Simulation summary

compound; case; theory; remark; reflected Xe kinetic energy [eV]; E_out/Ein for reflected Xe [%]
bare Pt(111); one impact of a neutral 4 eV Xe atom, incident at 45° from the normal, on a line that passes 0.89 Å from Pt at the top and 1.11 Å from Pt at the top, slab at 0 K; RPBE molecular dynamics; "not checked against measurements; one trajectory, not a mean"; 2.67; 66.8